First-principles data

Within PBE+D3(BJ), ordered Ge1.5Si1.5N4 (space group C2) (remark: doubtful: it includes the strain energy of another functional's geometry) is found to have a formation energy from the elements of -0.7 eV atom⁻¹.